Calculated properties

[DFT (PBEsol)] trigonal InCdRbCl₆ (space group No. 149), Clᵢ⁰ center, 27 atoms per supercell, pure elements as reference: E_f = 0.80 eV